Calculated properties

Calculations on TaNbNiPt (space group P4mm) with r2SCAN meta-GGA yield a N(E$_{F}$) of 0.50 per eV per atom.